DFT results

IrSi (space group P6_3mc); GGA-PBEsol; density of states within about 0.2 eV of the Fermi energy 0.519 states/eV per atom; Fermi-surface average of vF 5.874 10⁵ m/s; energy relative to the Pnma phase 687.1 meV atom⁻¹